Simulation summary

crystal & symmetry & method & result \\
\hline
AgAuPSbSr2 & Cm & DFT-r2SCAN & average distance d_avg from Ag to the 3 nearest atoms 2.648 Å; average distance d_avg from Au to the 3 nearest atoms 2.644 Å \\
AgCu3Fr2Rb2Te4 & Cm & DFT-HSE06 & average distance d_avg from Ag to the 3 nearest atoms 2.739 Å; average distance d_avg from Cu to the 3 nearest atoms 2.637 Å \\
Ba2LiAgP2 & C2/m & DFT-HSE06 & average distance d_avg from Ag to the 3 nearest atoms 2.622 Å; average distance d_avg from Li to the 3 nearest atoms 2.574 Å \\